| Compound | Symmetry | Functional | Density of states within about 0.4 eV of the Fermi level [states/eV per atom] |
|---|---|---|---|
| WMo2 | P-3m1 | r2SCAN | 0.527 |
| ordered InP0.5Sb0.5 | R-3m | r2SCAN | 0.411 |
| ordered Sn0.25Si0.625Ge0.125 | P3m1 | PW91 | 0.078 |
| ordered Zr0.5Ti0.5Si2 | F222 | WC | 0.340 |